trigonal Pb5Bi2S8 in #164; r²SCAN+rVV10; crystal density 7.24 g cm⁻³; energy relative to competing phases 16 meV atom⁻¹; cohesion energy 3.60 eV per atom